Simulation summary

Within LDA, a neutral Ir vacancy in Cs2IrF6 (Fm-3m) (36-atom cell, from the pure elements) (remark: doubtful: it includes the strain energy of another functional's geometry) is found to have a formation energy of 8.48 eV. A neutral Y vacancy (VY) in YRuIn3 (#221) (30-atom cell, from the pure elements) was studied in r2SCAN, where its formation energy equals 2.00 eV. Within SevenNet-l3i5 (machine-learned potential), SrCuO6I (11-20) (#149) (5.1 Å film) is found to have a surface energy of 0.77 J/m². Within HSE06, MnFe2Ga (110) (#225) (7.9 Å film) (remark: not the ground state; doubtful: it includes the strain energy of another functional's geometry) is found to have a surface energy of 1.06 J/m².